crystal  symmetry  functional  result
B2Ir3Y  P6/mmm  DFT (r2SCAN)  4d-projected local density of states at the Fermi level per eV per yttrium atom 0.20; 5d-projected local density of states at the Fermi level per eV per iridium atom 0.36; 2p-projected local density of states at the Fermi level per eV per boron atom 0.14
Y2Ni4RhGe3  P-4m2  DFT (r2SCAN)  4d-projected local density of states at the Fermi level per eV per yttrium atom 0.60; 3d-projected local density of states at the Fermi level per eV per nickel atom 0.85; 4d-projected local density of states at the Fermi level per eV per rhodium atom 1.28; 4s-projected local density of states at the Fermi level per eV per germanium atom 0.052; 4p-projected local density of states at the Fermi level per eV per germanium atom 0.46
La3P8Ru8Y  P4/mmm  DFT (r2SCAN)  5d-projected local density of states at the Fermi level per eV per lanthanum atom 0.70; 4f-projected local density of states at the Fermi level per eV per lanthanum atom 0.13; 4d-projected local density of states at the Fermi level per eV per yttrium atom 0.37; 4d-projected local density of states at the Fermi level per eV per ruthenium atom 0.41; 3p-projected local density of states at the Fermi level per eV per phosphorus atom 0.19
NbNi2Ir  Pmmn  DFT (r2SCAN)  4d-projected local density of states at the Fermi level per eV per niobium atom 0.41; 3d-projected local density of states at the Fermi level per eV per nickel atom 0.33; 5d-projected local density of states at the Fermi level per eV per iridium atom 0.34